{"formula": "MgO in the B1 (NaCl) phase", "case": "(111) film at +1% biaxial strain, space group R-3m, pseudocubic axes a ≤ b ≤ c", "xc": "DFT (LDA)", "remark": "the same calculation in PBEsol on the r2SCAN+rVV10 structure missed its lab check", "optical permittivity along a": 3.13, "optical permittivity along b": 3.13, "optical permittivity along c": 3.13}
{"formula": "Mo self-diffusion along the Σ19 (116)[1-10] symmetric tilt grain boundary in bcc Mo", "xc": "RPBE", "remark": "the same calculation in r2SCAN missed its lab check", "migration barrier of the Mo vacancy (along [1-10]) [eV]": 0.56, "migration barrier of the Mo vacancy (along [33-1]) [eV]": 1.90, "migration barrier of the Mo self-interstitial (along [1-10]) [eV]": 0.77}
{"formula": "Ni at the bcc W Σ9 (114)[1-10] symmetric tilt GB", "case": "one solute atom per 0.85 nm²", "xc": "DFT-r2SCAN", "remark": "not checked against measurements", "free-surface segregation energy from a substitutional site in bulk W (negative if bound) (solute at its most stable site on either fracture surface) [eV]": -2.18}
{"formula": "AlN", "case": "nitrogen vacancy, charge 0, spin 1/2, about Cs symmetry, nucleus: N with 4 Al at 1.88 to 1.89 Å, 3.74 Å from the atom with the most spin, mean of 2 alike", "xc": "r²SCAN on HSE06 geometries", "remark": "in a test radical the isotropic part was over 25% off the all-electron value", "isotropic ¹⁴N hyperfine coupling a [MHz]": 14.3, "axial ¹⁴N hyperfine coupling b (A∥ = a + 2b) [MHz]": 1.60}
{"formula": "Si* + MoF5* → SiF* + MoF4* on Si-terminated Mo3Si(110)", "xc": "r²SCAN+rVV10//rev-vdW-DF2", "remark": "the same calculation in rev-vdW-DF2 missed its lab check; the path may rise further; only an estimate, as no saddle converged", "activation barrier from the separately adsorbed reactants [eV]": 1.01}
{"formula": "clean amorphous HfO2 surface", "case": "top Hf atom (originally bonded to 5 O) carrying 2 tfac (the surface has 2 H on its O atoms; tfac = trifluoroacetylacetonate), 1.19 nm² cell", "xc": "r²SCAN+rVV10", "remark": "a state may be metastable; crowded by its periodic images; one patch of a glass that a learned potential made", "Bader charge of the Hf atom [e]": 2.77, "total Bader charge of the ligands [e]": -1.55, "outward displacement of the Hf atom [Å]": 0.28, "length of the Hf atom's shortest bond to the surface [Å]": 2.07, "number of the Hf atom's remaining bonds to the surface": 5}
{"formula": "wurtzite-structure ZnO with 50% of its cation sites occupied by Mg", "case": "(0001) film at -2% biaxial strain, one quasi-random Zn24Mg24O48 cell", "xc": "r²SCAN+rVV10", "mean Bader charge of Zn [e]": 1.27, "mean Bader charge of Mg [e]": 1.73, "mean Bader charge of O [e]": -1.50}
{"formula": "second intermediate in the aqueous cleavage of the In-O bond of In(OH)2(H2O)-OZn(OH)(H2O)2 (a cluster model of an oxide of In, Ga, Zn or Sn, such as IGZO or ITO) by oxalic acid", "case": "3 further explicit waters, etchant at 1 mol/L, a path on which the metal first binds the new group; at this point: with the bond whole and a new group other than water on the metal", "xc": "ωB97M-V/SMD//B3LYP-D4", "In-O Wiberg bond order (bond to the leaving group)": 0.38, "intrinsic atomic orbital charge on the central In [e]": 1.56, "intrinsic atomic orbital charge on the leaving O [e]": -0.98}
{"formula": "pristine Cu(111)", "case": "reaction BuPO3H2 → C4H10O3P* + H* (by C-H scission; BuPO3H2 = butylphosphonic acid), 1.48 nm² cell", "xc": "RPBE//r²SCAN+rVV10", "remark": "r2SCAN+rVV10 missed its lab check on barriers", "activation barrier (from the adsorbed state) [eV]": 1.98, "transition-state energy (relative to the separated reactants) [eV]": 2.20}
{"formula": "4H-SiC (space group P6₃mc) in which Bi replaces 2.78% of the C atoms (1.3×10²¹ cm⁻³)", "case": "periodic array of neutral dopants, site beside 4 Si (hexagonal), at the undoped r2SCAN lattice, site symmetry 3m, no spin-orbit coupling", "xc": "TASK on r²SCAN geometries", "remark": "not checked against measurements; another form is close in energy, and other methods may prefer it", "magnetic moment per dopant [μB]": 0.68, "magnetic moment on Bi [μB]": 0.01, "magnetic moment on Bi's neighbors [μB]": 0.08}
{"formula": "SiO2 (amorphous, surface OH: 4.1 nm⁻²)", "case": "band of the Si-I stretch of I bonded to Si (mixed with the skeletal bend at SiH2 bonded to I and O; one mode per cell) at the reacting site after the step O-H* + SiH2I2 → O-SiH2I* + HI, 1.5 nm² cell", "xc": "DFT-PBEsol", "remark": "such values missed their lab check in r2SCAN+rVV10; one small patch, and a learned potential made the glass; the product may have lower forms; less sure, as it couples to atoms that were held", "harmonic wavenumber [cm-1]": 351}
{"formula": "reactant complex of the gas-phase oxidative addition Ru(tmm)(CO)2 + CH3OH → RuH(CH3O)(tmm)(CO)2", "case": "singlet; tmm: trimethylenemethane", "xc": "PW6B95-D3(BJ)//ωB97X-D3(BJ)", "remark": "not checked against measurements", "enthalpy at 298 K relative to the separated reactants [kJ/mol]": -69.2}
{"formula": "the gas-phase dissociative electron attachment e⁻ + GeCpMe3 → GeCpMe2 + CH3⁻", "xc": "PBE0-D3(BJ)//ωB97X-D3(BJ)", "remark": "not checked against measurements", "thermochemical threshold energy at 0 K [eV]": 3.37}
{"formula": "otherwise hydrogen-covered silicon (110) surface", "case": "reaction SiH2Cl2(g) → SiHCl2* + H* (dissociative adsorption) at two bonded surface atoms (bare Si and bare Si), 1.25 nm² cell", "xc": "transition-state theory on rev-vdW-DF2//r²SCAN+rVV10", "remark": "r2SCAN+rVV10 missed its lab check on barriers", "log10 of the rate of crossing the barrier in s⁻¹ (from the gas at 1 Torr, per free site, 400 °C)": 0.7, "log10 of the rate of crossing the barrier in s⁻¹ (from the gas at 1 Torr, per free site, 600 °C)": 0.8, "log10 of the rate of crossing the barrier in s⁻¹ (from the gas at 1 Torr, per free site, 800 °C)": 0.9, "log10 of the rate of crossing the barrier in s⁻¹ (from the gas at 1 Torr, per free site, 1000 °C)": 1.0, "log10 of the rate constant of crossing the barrier in s⁻¹ (from the adsorbed state, 400 °C)": 9.1, "log10 of the rate constant of crossing the barrier in s⁻¹ (from the adsorbed state, 600 °C)": 9.7}
{"formula": "five-coordinate site of GaF3(01-12)", "case": "ligand transfer F* + SiCl2(CH3)2 → Cl* + SiFCl(CH3)2, which hands Cl to a top Ga atom (originally bonded to 5 F), 2.01 nm² cell", "xc": "RPBE//r²SCAN+rVV10", "remark": "r2SCAN+rVV10 missed its lab check on barriers; the ligand ends on another atom", "overall barrier (largest rise from any state to a later one, desorption included) [eV]": 0.77}
{"formula": "Ge", "case": "substitutional silver dopant, net spin 2 μB at charge -1 and 1 μB at charge -2", "xc": "DFT-HSE06", "remark": "the spin is unsure; from an extrapolated curve; such barriers missed their lab check, and real ones can be far lower", "classical capture barrier from the configuration-coordinate curves (electron capture at charge -1) [eV]": 0.11}